Calculated properties

* CdSiS3, 2D sheet: DFT-LDA (remark: doubtful) workfunction 5.05 eV
* Ge3SiO8 (C2/m): HSE06@PBE calculated min. direct gap 4.151 eV
* CaGa2As2 (R-3m), -2% uniaxial strain along [11-20]: GGA-PBE E_strain 2.995 meV/atom, σ (uniaxial, tension positive) -1.948 GPa
* Sn2Ge2Se3Te (Pm), +2.25% shear strain between [010] and [001]: HSE06@PBE (remark: doubtful: the k-points may have missed a band edge, or a crossing of bands) calculated min. direct gap 1.123 eV
* PbRu3O8 (C2/m), -1% uniaxial strain along [001]: GGA-PBEsol calculated energy gap 0.00 eV
* Ti3Ni3SiGe2 (P-62m): GGA-PBE E_f -0.71 eV/atom
* GeSi3 (P2/m), +2.4% biaxial strain in the (001) plane: GGA-PBEsol cell parameter a 6.543 Å, cell parameter along the b axis 3.971 Å, lattice constant c 6.616 Å, crystallographic density D_x 3.031 g/cm^3, avg. NN distance r_NN 2.375 Å, minimum first-shell distance around Ge 2.418 Å
* GeSi7C8 (Pm), on the lattice of SnSi7C8: GGA-PBEsol static dielectric constant κ 10.9
* Cd3InScO6 (R3m), at 10 GPa: GGA-PBEsol cell parameter a 3.432 Å, lattice constant c 44.08 Å, crystallographic density D_x 6.570 g/cm^3, avg. NN distance r_NN 2.100 Å, ⟨d⟩ from the Sc site to its 6 NNs 2.170 Å
* InAl2AsBi2 (Cm), on the lattice of InAl2AsSb2: GGA-PBEsol avg. NN distance r_NN 2.546 Å, ⟨d⟩ from the Bi site to its 4 NNs 2.733 Å
* Al2PAs (Pm): GFN1-xTB (tight binding) θ_D from the mean sound velocity 391.9 K
* Ga6AsSb5 (P3m1): DFT-LDA atomic volume 26.9 A^3/atom